First-principles data

When Cu2MgGeS2Te2 (space group Fmm2, No. 42) is calculated with evGW0@r2SCAN, the calculated smallest valence-to-conduction band gap at the same k-point is 0.935 eV.

When InCdGaF6 (space group P312, No. 149) (+3.6% biaxial strain parallel to (0001)) is calculated with PBE0+SOC, the calculated smallest valence-to-conduction band gap at the same k-point is 4.453 eV.

When BaPbS2 (space group Pm, No. 6) (in the unit cell of BaSnS2) is calculated with r2SCAN+SOC, the calculated smallest valence-to-conduction band gap at the same k-point is 1.232 eV.

When Cs2La2SSe3 (space group P3m1, No. 156) (-0.75% biaxial strain parallel to (0001)) is calculated with GGA-PBEsol, the calculated smallest valence-to-conduction band gap at the same k-point is 2.311 eV.

We ran HSE06 on CdAu2F8 (space group C2/m) and found that its calculated smallest valence-to-conduction band gap at the same k-point is 3.845 eV.

We ran r²SCAN on In5GaSb6 (space group P31m, No. 157) (remark: doubtful: the gap is so narrow that the bands may be crossed or inverted) and found that its calculated smallest valence-to-conduction band gap at the same k-point is 0.026 eV.

We ran HSE06 on Ba2SrB2O6 (space group C2/m) and found that its calculated smallest valence-to-conduction band gap at the same k-point is 5.346 eV.

When TlBiF4 (space group R-3m, No. 166) is calculated with GGA-PBEsol, the calculated smallest valence-to-conduction band gap at the same k-point is 3.859 eV.